Simulation summary

| crystal | symmetry | system | functional | remark | result |
|---|---|---|---|---|---|
| monoclinic palladium tin selenide (PdSnSe4) | C2/m, monoclinic | N replacing Se (next to 2 Pd and 1 Sn), 1/24 substitution | r2SCAN+D3(BJ) | - | unit cell dimension a 11.63 Å; unit-cell parameter b 3.756 Å; c 6.428 Å; average bond length at the dopant site (3 nearest neighbors) 2.148 Å; volume change per atom -1.060 % |
| trigonal hafnium zirconium tantalum sulfide (HfZrTaS6) | P3m1, trigonal | Bi replacing Ta, 1/4 substitution | r2SCAN+rVV10 | - | unit cell dimension a 3.628 Å; c 17.57 Å; average bond length at the dopant site (6 nearest neighbors) 2.698 Å; volume change per atom 3.550 % |
| rhombohedral La-Mn-Ir compound La2MnIr3 | R-3m, rhombohedral | - | DFT-r2SCAN | - | unit cell dimension a 5.646 Å; c 12.45 Å |
| Nb3S | C2 | Se substituting for S, 1 in 8 | DFT-r2SCAN | - | unit cell dimension a 11.49 Å; unit-cell parameter b 10.34 Å; c 4.892 Å; average bond length at the dopant site (8 nearest neighbors) 2.626 Å; volume change per atom 0.870 % |
| CsCl-type AlRu | - | Mg replacing Al, 1/16 substitution | DFT-r2SCAN | - | unit cell dimension a 2.989 Å; average bond length at the dopant site (8 nearest neighbors) 2.631 Å; volume change per atom 0.688 % |
| Mn-Co-Zn compound Mn2CoZn | - | (110) surface slab, ~8 Å thick | DFT-PBEsol | doubtful | unit cell dimension a 4.018 Å; unit-cell parameter b 5.682 Å; ⟨dNN⟩ 2.396 Å; thickness t measured between outermost atomic centres 7.288 Å |
| orthorhombic CoPTe | Pca21, orthorhombic | - | DFT-r2SCAN | - | unit cell dimension a 5.836 Å; unit-cell parameter b 5.860 Å; c 5.841 Å; crystallographic density Dx 7.232 g/cm^3; ⟨dNN⟩ 2.358 Å; shortest nearest-neighbor distance 2.288 Å |
| Mg4AuSn | R-3m | Mn substituting for Mg (10-fold site), 1 in 16 | DFT-r2SCAN | - | unit cell dimension a 4.633 Å; c 22.83 Å; average bond length at the dopant site (10 nearest neighbors) 3.038 Å; volume change per atom -0.837 % |